First-principles data

formula; case; theory; remark; result
Cl_O in amorphous In-Ga-Zn-O (In:Ga:Zn = 3:1:1); at an O site originally bonded to Zn at 2.00 Å, Zn at 2.06 Å, In at 2.12 Å, In at 2.21 Å; DFT (r2SCAN); "a learned potential made the glass; not checked against measurements; one site in one model"; "O vacancy filling energy relative to ½Cl₂ (q = 0 empty, q = +1 filled, E_F at the CBM, negative if exothermic) -2.75 eV; O vacancy filling energy relative to ½Cl₂ (q = +2 empty, q = +1 filled, E_F at the CBM, negative if exothermic) -1.96 eV"
bare Co(0001); "tricarbonyl(trimethylenemethane)ruthenium adsorbed on a full inhibitor layer of 3-hexyne (bound by hexyne → C6H9* + ½ H2; 3.4 per nm²), less one molecule per cell,, 1.47 nm² cell"; transition-state theory on rev-vdW-DF2//r2SCAN+rVV10; "not checked against measurements; the reference layer relaxed to a lower form; with estimated vibrations"; "activation energy for molecular desorption from the Arrhenius equation at 250 °C 0.90 eV; lg(k_des/s⁻¹), molecular desorption, T = 150 °C 7.7; lg(k_des/s⁻¹), molecular desorption, T = 250 °C 9.8; lg(k_des/s⁻¹), molecular desorption, T = 350 °C 11.2"
Janus WSSe monolayer (S-W-Se, Se facing up) on a single MoSe₂ layer in AbA BcB registry; sites lettered from the bottom, anions in capitals, strained to a common lattice; r2SCAN+rVV10; not checked against measurements; "spacing of the atomic planes bounding the van der Waals gap 3.167 Å; electrostatic potential step Δφ across the slab (vacuum above minus below) 609.5 mV; interlayer C-mode frequency (rigid-layer approximation) 16.6 1/cm; rigid-layer LBM frequency 27.7 1/cm; electron transfer from the bottom layer to the top layer 3.16 ×10¹² cm⁻²"
H-terminated Si(001)-(2×1) under +1.5% in-plane strain; "reaction PH3(g) + H* → PH2* + H2(g) (exchange with a surface group; the two bonds swap partners) at a surface Si atom, 2.44 nm² cell"; r2SCAN+rVV10; -; bond distance of the new P-Si bond in the product state 2.27 Å
isolated neutral Ga–Ru atom pair; lowest electronic state found, positive if the Ru end is positive; scalar-relativistic r2SCAN; -; "dipole moment at a separation of 0.7 Å 0.89 D; dipole moment at a separation of 0.8 Å 0.94 D; dipole moment at a separation of 0.9 Å 0.70 D; dipole moment at a separation of 1 Å 0.39 D; dipole moment at a separation of 1.1 Å 0.35 D; dipole moment at a separation of 1.2 Å 1.26 D"
dissociation of adsorbed SiCl₃I into adsorbed SiCl₃ and adsorbed I on the Ru/Si-terminated (110) surface of CsCl-type RuSi; -; r2SCAN+rVV10//rev-vdW-DF2; the same calculation in rev-vdW-DF2 missed its lab check; "reaction barrier measured from the adsorbed reactant 0.36 eV; transition-state energy referenced to the vapour-phase reactant -0.48 eV"
gaseous bis(tert-butylimido)bis(dimethylamido)tungsten (W(NtBu)2(NMe2)2); "N atom (bonded to C and W; one of 2 alike), isolated molecule"; r2SCAN on r2SCAN+rVV10 geometries; -; "ground-state partial charge on N from Bader analysis -1.23 e; N Bader charge (core-hole state, incl. hole charge) -1.12 e"
(11-20) 4H-SiC with a nitrided SiO₂ dielectric; "Si atom (bonded to 4 O at 1.58 to 1.61 Å; 2.0 Å into the amorphous SiO2 from the interface) in a stack"; r2SCAN ΔSCF on HSE06 geometries; "atoms' shifts narrowly missed their lab check; one small model of the interface; the frozen core made Si's shifts 12% too large in test molecules; includes this model's interface dipole"; Si 2p binding energy shift relative to the average inside the 4H-SiC 2.30 eV
4-layer WS₂ with AbA CaC AbA BaB stacking; sites lettered from the bottom, anions in capitals; rev-vdW-DF2; not checked against measurements; "interlayer distance between the facing atomic planes of layers 1 and 2 from the bottom 3.052 Å; interlayer distance between the facing atomic planes of layers 2 and 3 from the bottom 3.050 Å; interlayer distance between the facing atomic planes of layers 3 and 4 from the bottom 3.056 Å"
capture of a free electron by vapor-phase InH₂(OH₂) with dissociation to InH₂⁻ + H₂O; -; CCSD(T)//ωB97X-D3(BJ); not checked against measurements; reaction threshold energy from thermochemistry at 0 K -1.07 eV
Si-C bond breaking by HF in the water-solvated Si(OSiH₃)₃-CH₃ cluster model of a low-permittivity organosilicate; 3 further explicit waters, etchant at 1 mol/L, an alternative to the lowest path found, associative path; ωB97M-V/SMD//B3LYP-D4; this method missed its lab check; ΔG‡(25 °C, largest rise from reactants or any earlier minimum) 178.1 kJ mol⁻¹
gaseous PMe2(nPr); -; PBE0-D3(BJ); -; "shortest P-C bond in the coordination sphere of the central atom 1.839 Å; maximum P-C distance between the central atom and its ligands 1.847 Å; partial charge on the central P from IAO population analysis 0.56 e; Bader charge of the central P atom 1.53 e"